r²SCAN+rVV10 predicts that the band of the C-C stretch of CH2 bonded to C and Si (mixed with the C-C stretch of CH3 bonded to C; rock of CH3 bonded to C; one mode per cell) at the reacting site after the step O-H* + O-Si(nPr)Cl2* → (O)2Si(nPr)Cl* + HCl (earlier: Si(nPr)Cl3 binds at O-H and loses Cl as HCl) on amorphous SiO2 with 4.1 OH per nm² (1.5 nm² cell) (remark: such values missed their lab check in r2SCAN+rVV10; one small patch, and a learned potential made the glass; the product may have lower forms) has a harmonic normal-mode frequency of 914 cm^-1 and a harmonic frequency with H replaced by D of 721 cm^-1.

DFT (PBEsol) gives the band of the symmetric Mo-F stretch of F bonded to Mo (one mode per cell) at the reacting site after the step O-MoF5* + H2O → O-MoF4(OH)* + HF (earlier: MoF6 binds at O-H and loses F as HF) on hydroxylated m-HfO2(-111) with 2.3 terminal and 2.3 bridging OH groups per nm² (in-plane cell area of 1.3 nm²) (remark: such values missed their lab check in r2SCAN+rVV10; other bonds also changed, which the equation doesn't show; the product may have lower forms) a harmonic normal-mode frequency of 666 cm^-1.